DFT results

Task: estimate the TASK on r2SCAN geometries result for ZnTe (F-43m) with Sb on 1.56% of the Te sites (2.8×10²⁰ cm⁻³) (periodic array of neutral dopants, at the undoped r2SCAN+rVV10 lattice, no spin-orbit coupling) (remark: not checked against measurements; its carriers are neither clearly free nor bound; the valence band edge is ill-defined).
Answer: shift on doping of the lowest level into which the valence band edge splits -0.246 eV, spectral weight of the lowest level into which the valence band edge splits 21 %, shift on doping of the second-lowest level into which the valence band edge splits 0.123 eV and spectral weight of the second-lowest level into which the valence band edge splits 78 %

Task: estimate the LAK on r2SCAN geometries result for AlAs (F-43m) with Si on 3.12% of the As sites (6.8×10²⁰ cm⁻³) (periodic array of neutral dopants, at the undoped r2SCAN lattice, no spin-orbit coupling) (remark: not checked against measurements).
Answer: shift on doping of the lowest level into which the valence band edge splits -0.407 eV, spectral weight of the lowest level into which the valence band edge splits 15 %, shift on doping of the second-lowest level into which the valence band edge splits 0.166 eV and spectral weight of the second-lowest level into which the valence band edge splits 85 %

Task: estimate the LAK on r2SCAN geometries result for V-doped ZnO (P63mc, 1.39% of Zn sites substituted, 5.9×10²⁰ cm⁻³) (periodic array of neutral dopants, at the undoped r2SCAN lattice, no spin-orbit coupling) (remark: not checked against measurements).
Answer: shift on doping of the lowest level into which the valence band edge splits (majority spin) -0.286 eV, spectral weight of the lowest level into which the valence band edge splits (majority spin) 12 %, shift on doping of the second-lowest level into which the valence band edge splits (majority spin) 0.010 eV and spectral weight of the second-lowest level into which the valence band edge splits (majority spin) 82 %

Task: estimate the r²SCAN result for Mo_Ti-doped cubic SrTiO<sub>3</sub> (Pm-3m) at 6.25% Ti-site occupancy (1.0×10^21 cm^-3) (periodic array of neutral dopants, at the undoped r2SCAN lattice, site symmetry m-3m, no spin-orbit coupling) (remark: not checked against measurements; another form is close in energy, and other methods may prefer it; its carriers are neither clearly free nor bound).
Answer: shift on doping of the lowest level into which the valence band edge splits (majority spin) -0.157 eV, spectral weight of the lowest level into which the valence band edge splits (majority spin) 8 %, shift on doping of the second-lowest level into which the valence band edge splits (majority spin) -0.047 eV and spectral weight of the second-lowest level into which the valence band edge splits (majority spin) 91 %

Q: What does LAK on r2SCAN geometries give for heavily doped InGaZnO<sub>4</sub> (R3m) in which 3.1×10²¹ iodine atoms per cm³ replace 6.25% of the oxygen atoms (crystal with Ga and Zn in separate layers, periodic array of neutral dopants, site beside 1 Ga and 3 Zn, at the undoped r2SCAN lattice, no spin-orbit coupling) (remark: not checked against measurements; the structure may be peculiar to so small a cell; its carriers are neither clearly free nor bound; the valence band edge is ill-defined)?
A: The shift on doping of the lowest level into which the valence band edge splits is -0.556 eV, the spectral weight of the lowest level into which the valence band edge splits is 21 %, the shift on doping of the second-lowest level into which the valence band edge splits is 0.066 eV and the spectral weight of the second-lowest level into which the valence band edge splits is 35 %.

Q: What does r²SCAN give for Si<sub>3</sub>Ge:Zn (P-4m2, [Zn] = 7.5×10²⁰ cm⁻³, 2.08% of Si sites) (ordered alloy, periodic array of neutral dopants, site beside 2 Si and 2 Ge, at the undoped r2SCAN lattice, site symmetry mm2, no spin-orbit coupling) (remark: not checked against measurements; another form is close in energy, and other methods may prefer it)?
A: The shift on doping of the lowest level into which the valence band edge splits is -0.694 eV, the spectral weight of the lowest level into which the valence band edge splits is 7 %, the shift on doping of the second-lowest level into which the valence band edge splits is 0.210 eV, the spectral weight of the second-lowest level into which the valence band edge splits is 44 %, the shift on doping of the third-lowest level into which the valence band edge splits is 0.265 eV and the spectral weight of the third-lowest level into which the valence band edge splits is 42 %.

Task: estimate the TASK on r2SCAN geometries result for InAs (F-43m) with F on 3.12% of the As sites (5.6×10²⁰ cm⁻³) (periodic array of neutral dopants, at the undoped r2SCAN+rVV10 lattice, site symmetry mm2, no spin-orbit coupling) (remark: not checked against measurements).
Answer: shift on doping of the lowest level into which the valence band edge splits -0.106 eV, spectral weight of the lowest level into which the valence band edge splits 57 %, shift on doping of the second-lowest level into which the valence band edge splits -0.003 eV and spectral weight of the second-lowest level into which the valence band edge splits 30 %

Task: estimate the TASK on r2SCAN geometries result for cubic SrTiO3 (Pm-3m) with Ce on 12.5% of the Ti sites (2.1×10²¹ cm⁻³) (periodic array of neutral dopants, at the undoped r2SCAN lattice, no spin-orbit coupling) (remark: not checked against measurements; forms that distort the whole host were lower).
Answer: shift on doping of the lowest level into which the valence band edge splits -0.174 eV, spectral weight of the lowest level into which the valence band edge splits 10 %, shift on doping of the second-lowest level into which the valence band edge splits -0.073 eV and spectral weight of the second-lowest level into which the valence band edge splits 87 %

Q: What does TASK on r2SCAN geometries give for Zn<sub>2</sub>SnO<sub>4</sub> (P<sub>4122</sub>), with 6.25% of O replaced by F (3.1 × 10^21 cm^-3) (periodic array of neutral dopants, site beside 3 Zn and 1 Sn, at the undoped r2SCAN lattice, site symmetry 1, no spin-orbit coupling) (remark: not checked against measurements; another form is close in energy, and other methods may prefer it)?
A: The shift on doping of the lowest level into which the valence band edge splits is -0.063 eV, the spectral weight of the lowest level into which the valence band edge splits is 42 %, the shift on doping of the second-lowest level into which the valence band edge splits is 0.045 eV and the spectral weight of the second-lowest level into which the valence band edge splits is 33 %.